| Formula | Method | Remark | Result |
|---|---|---|---|
| Rh(CH2CHCH)_ads on rhodium (100) | rev-vdW-DF2 | this method missed its lab check | formation energy (reference species: Rh(s), CH4(g), H2(g)) 2.83 eV |
| CCCHCHCO_ads on iridium (100) | optB88-vdW//rev-vdW-DF2 | the same calculation in rev-vdW-DF2 missed its lab check | ΔE_form with CH4, H2O and H2 gases as the energy reference 5.08 eV |